[PBEsol ΔSCF on r²SCAN+rVV10 geometries] dried a-SiO2 slab with a free OH coverage of 1.4 nm⁻² and strained Si exposed at the surface, O atom (bonded to H and C; donating an H bond to O) of intact adsorbed CF3COOH, adsorption density 0.69 nm⁻² (remark: not checked against measurements; one small patch, and a learned potential made the glass; the surface is metastable, as it has a lower form; at best metastable, as a reacted form is lower; less sure, as electrons probably drifted into a level that the hole pulls down): ΔBE(O 1s) vs. O bonded to H and C in CF3COOH(g) = -0.35 eV